{"compound": "tetragonal Ca₂Cu₄GaSi₃", "space_group": "P4̄m2", "system": "neutral copper-site vacancy (V_Cu) (site 3 of 3), vs. pure elements, 30 atoms/cell", "method": "r2SCAN+SOC", "remark": "doubtful: it includes the strain energy of another functional's geometry", "formation energy [eV]": 0.9}
{"compound": "hexagonal CaMg₁₄Zr", "space_group": "P6̄m2", "system": "neutral calcium antisite on the magnesium site (Ca_Mg) (next to 2 Ca and 10 Mg), vs. pure elements, 32 atoms/cell", "method": "DFT-HSE06", "remark": "doubtful: it includes the strain energy of another functional's geometry", "formation energy [eV]": 0.6}
{"compound": "In3Ga3P4As2", "space_group": "Pmm2", "system": "neutral O interstitial, 24-atom cell, from the pure elements", "method": "LAK", "remark": "doubtful: it includes the strain energy of another functional's geometry", "formation energy [eV]": -1.6}
{"compound": "tetragonal CdHgS₂", "space_group": "I4̄2d", "system": "neutral cadmium antisite on the mercury site (Cd_Hg), vs. pure elements, 32 atoms/cell", "method": "SevenNet-0+D3(BJ) (machine-learned potential)", "formation energy [eV]": -1.0}
{"compound": "BaZnBiSb", "space_group": "C2/m", "system": "neutral Sb-on-Bi antisite, 32-atom cell, from the pure elements", "method": "DFT-PBEsol", "formation energy [eV]": -0.1}
{"compound": "tetragonal Ti₂MoAl₅", "space_group": "P4/mmm", "system": "neutral molybdenum-site vacancy (V_Mo), vs. pure elements, 32 atoms/cell", "method": "DFT-PBEsol", "formation energy [eV]": 0.7}
{"compound": "SnGe5Si2", "space_group": "Pmm2", "system": "neutral Sn vacancy, 32-atom cell, from the pure elements", "method": "DFT-HSE06", "remark": "doubtful: it includes the strain energy of another functional's geometry", "formation energy [eV]": 3.3}
{"compound": "LiMnAs", "space_group": "P4/nmm", "system": "neutral As-on-Mn antisite, 24-atom cell, from the pure elements", "method": "DFT (LDA)", "remark": "doubtful: it includes the strain energy of another functional's geometry", "formation energy [eV]": 1.2}
{"compound": "rhombohedral Ru₃Co₅Si₈", "space_group": "R3", "system": "neutral cobalt-site vacancy (V_Co) (next to 7 Si), vs. pure elements, 32 atoms/cell", "method": "DFT-r2SCAN", "formation energy [eV]": 1.1}
{"compound": "orthorhombic yttrium orthotantalate", "space_group": "Pmn2₁", "system": "neutral yttrium-site vacancy (V_Y), vs. pure elements, 24 atoms/cell", "method": "DFT-PBEsol", "formation energy [eV]": 13.6}
{"compound": "tetragonal TaMo₃", "space_group": "P4/mmm", "system": "neutral molybdenum-site vacancy (V_Mo) (site 1 of 4), 32-atom simulation cell, Ta-rich chemical potentials", "method": "DFT-r2SCAN", "formation energy [eV]": 3.5}
{"compound": "hexagonal MgZr₃C₂", "space_group": "P6₃/mmc", "system": "neutral argon interstitial (Arᵢ), vs. pure elements, 36 atoms/cell", "method": "PET-MAD-S 1.6 (machine-learned potential)", "formation energy [eV]": 3.2}
{"compound": "Na3Ca3AlSb4", "space_group": "P63mc", "system": "neutral H interstitial, 44-atom cell, from the pure elements", "method": "DFT-PBEsol", "remark": "doubtful", "formation energy [eV]": 1.0}
{"compound": "orthorhombic Ga₃AlAs₂Sb₂", "space_group": "Cmm2", "system": "neutral arsenic-site vacancy (V_As), vs. pure elements, 32 atoms/cell", "method": "r2SCAN+D3(BJ)-ATM", "formation energy [eV]": 3.6}
{"compound": "tetragonal CsAgCl₃", "space_group": "I4/mmm", "system": "neutral silver-site vacancy (V_Ag) (6-fold site), vs. pure elements, 40 atoms/cell", "method": "r2SCAN+SOC", "formation energy [eV]": 1.8}
{"compound": "Cs2TeI4", "space_group": "I4/mmm", "system": "neutral I vacancy, 28-atom cell, from the pure elements", "method": "MACE-MPA-0 (machine-learned potential)", "formation energy [eV]": 1.6}
{"compound": "triclinic Y₆As₂PTe₃", "space_group": "P1̄", "system": "neutral native phosphorus interstitial (Pᵢ), vs. pure elements, 36 atoms/cell", "method": "r2SCAN+D3(BJ)", "formation energy [eV]": 1.7}
{"compound": "monoclinic In₄GaAlAs₆", "space_group": "Pm", "system": "neutral hydrogen interstitial (Hᵢ), vs. pure elements, 24 atoms/cell", "method": "PET-OMat-S (machine-learned potential)", "formation energy [eV]": 0.9}
{"compound": "monoclinic Ag₅Cu₆Al", "space_group": "Cm", "system": "neutral copper-site vacancy (V_Cu) (site 5 of 6), vs. pure elements, 36 atoms/cell", "method": "DFT-HSE06", "remark": "doubtful: it includes the strain energy of another functional's geometry", "formation energy [eV]": 0.8}
{"compound": "monoclinic Nb₂RuSi₂", "space_group": "C2/m", "system": "neutral silicon-site vacancy (V_Si), vs. pure elements, 30 atoms/cell", "method": "DFT-PBEsol", "formation energy [eV]": 3.9}
{"compound": "monoclinic InGa₃Al₂Sb₆", "space_group": "C2", "system": "neutral aluminum antisite on the gallium site (Al_Ga) (site 2 of 3), vs. pure elements, 36 atoms/cell", "method": "PBEsol+D3", "remark": "doubtful: it includes the strain energy of another functional's geometry", "formation energy [eV]": 0.0}
{"compound": "orthorhombic Hf₅Ru₆Sn", "space_group": "Immm", "system": "neutral hafnium-site vacancy (V_Hf) (site 3 of 3), vs. pure elements, 24 atoms/cell", "method": "BEEF-vdW", "remark": "doubtful: it includes the strain energy of another functional's geometry", "formation energy [eV]": 4.7}
{"compound": "rhombohedral tungsten diboride", "space_group": "R3̄m", "system": "neutral native boron interstitial (Bᵢ), 36-atom simulation cell, B-rich chemical potentials", "method": "DFT-PBEsol", "formation energy [eV]": 1.5}
{"compound": "monoclinic CrPO₅", "space_group": "Cc", "system": "neutral phosphorus-site vacancy (V_P), vs. pure elements, 28 atoms/cell", "method": "mBEEF", "remark": "doubtful: it includes the strain energy of another functional's geometry", "formation energy [eV]": 11.8}
{"compound": "orthorhombic LaIrIn₄", "space_group": "Pmma", "system": "neutral lanthanum-site vacancy (V_La), vs. pure elements, 24 atoms/cell", "method": "MACE-MPA-0 (machine-learned potential)", "formation energy [eV]": 2.5}
{"compound": "Nb3WV2C6", "space_group": "Pm", "system": "neutral Nb vacancy (site 1 of 3), 24-atom cell, from the pure elements", "method": "DFT-r2SCAN", "formation energy [eV]": 4.3}
{"compound": "orthorhombic Ga₄NPAs₂", "space_group": "Amm2", "system": "neutral arsenic-site vacancy (V_As), vs. pure elements, 32 atoms/cell", "method": "DFT-PBEsol", "formation energy [eV]": 1.7}
{"compound": "trigonal Ca₂Au₃Zn₆", "space_group": "P31m", "system": "neutral zinc-site vacancy (V_Zn) (7-fold site), vs. pure elements, 33 atoms/cell", "method": "optB88-vdW", "remark": "doubtful: it includes the strain energy of another functional's geometry", "formation energy [eV]": 1.0}
{"compound": "tetragonal Ti₅MoCo₄", "space_group": "P4/mmm", "system": "neutral titanium-site vacancy (V_Ti) (site 2 of 3), vs. pure elements, 40 atoms/cell", "method": "DFT-HSE06", "remark": "doubtful: it includes the strain energy of another functional's geometry", "formation energy [eV]": 2.3}
{"compound": "In4As3Sb", "space_group": "P1", "system": "neutral O interstitial, 32-atom cell, from the pure elements", "method": "DFT-PBEsol", "formation energy [eV]": -1.0}
{"compound": "tetragonal TiTaRu₆", "space_group": "P4/mmm", "system": "neutral carbon interstitial (Cᵢ), vs. pure elements, 32 atoms/cell", "method": "DFT-r2SCAN", "formation energy [eV]": -0.9}
{"compound": "tetragonal Sc₂Pt₈As", "space_group": "P4/mmm", "system": "neutral scandium-site vacancy (V_Sc), vs. pure elements, 33 atoms/cell", "method": "DFT-PBEsol", "formation energy [eV]": 5.9}